Simulation summary

PBEsol gives Mn3Fe in No. 194 a DOS near E_F (about ±0.2 eV) of 1.230 states/eV per atom.
r²SCAN gives CaFeN3 in No. 63 a DOS near E_F (about ±0.2 eV) of 0.599 states/eV per atom.
SOGGA predicts that rhombohedral samarium oxyfluoride has a DOS near E_F (about ±0.2 eV) of 2.140 states/eV per atom, a spin polarization near the Fermi level of 100 % and a maximum site-projected spin moment of 4.997 Bohr magnetons.
HSE06 predicts that LaAu4Al3 in No. 123 has a DOS near E_F (about ±0.2 eV) of 0.408 states/eV per atom.
PBEsol predicts that PtRu in No. 166 has a DOS near E_F (about ±0.2 eV) of 1.386 states/eV per atom, an average electron speed at the Fermi level of 4.415 10⁵ m/s, a polycrystalline shear modulus in the Voigt-Reuss-Hill approximation of 161.6 GPa, an E_VRH of 414.8 GPa, an elastic stiffness coefficient c11 of 532.1 GPa and an elastic stiffness coefficient c12 of 236.8 GPa.
LDA predicts that OsRuFe2P4 in No. 6 has a DOS near E_F (about ±0.2 eV) of 0.489 states/eV per atom, a spin polarization near the Fermi level of -27.07 % and a maximum site-projected spin moment of 0.210 Bohr magnetons.
TM gives MgNSe3 in No. 148 a DOS near E_F (about ±0.2 eV) of 0.158 states/eV per atom.
PBEsol predicts that NiZn2Al in P63/mmc has a DOS near E_F (about ±0.2 eV) of 0.257 states/eV per atom.